Simulation summary

| compound | space group | case | functional | result |
|---|---|---|---|---|
| tetragonal VTiO4 | P-421m | ε_[110] = -1.5%, uniaxial | SevenNet-l3i5 (machine-learned potential) | average volume per atom 10.4 Å3/atom |
| trigonal Al4SeS3 | P3m1 | - | PBE+D3(BJ) | mass density 2.654 g/cm3; mean distance to the closest neighbouring atom 2.345 Å; lattice parameter a 3.589 Å; c-axis lattice parameter 15.88 Å; average distance from the Al site to its 4 nearest neighbors 2.402 Å |